First-principles data

Task: estimate the transition-state theory on rev-vdW-DF2//r2SCAN+rVV10 (no better than guessing on published processes) result for the initial uptake of bis(cyclopentadienyl)ruthenium after the inhibitor butanal (100 Pa; a full layer wherever it stays) on bare Ru(0001) versus methylated amorphous SiO2 (a model of SiOCH), with 2.8 Si-CH3 and 1.4 OH per nm² (precursor at 10 Pa) (remark: this method missed its lab check on sticking probabilities; first steps on ideal surfaces, not a film's selectivity; one patch of a glass that a learned potential made; the slab may have a lower form; this approach missed its lab check on selectivity; uptake on Ru(0001) may be too high; uptake on SiOCH may be too low).
Answer: orders of magnitude by which uptake on Ru(0001) is faster than on SiOCH at 150 °C 4.3, orders of magnitude by which uptake on Ru(0001) is faster than on SiOCH at 250 °C 2.5 and orders of magnitude by which uptake on Ru(0001) is faster than on SiOCH at 350 °C 1.6